DFT results

r²SCAN gives Al3Rh2Ti [P4/mmm, no. 123] a calculated bandgap energy of 0.00 eV. HSE06 gives a (11-20)-oriented surface of In5N2PAs2 [R3m, no. 160] (5.9 Å film) a calculated bandgap energy of 1.18 eV. HISS gives Pd2NiTe2 [Ibam] a calculated bandgap energy of 0.00 eV. LDA gives SrSn2Ge2 [P-3m1] a calculated bandgap energy of 0.00 eV.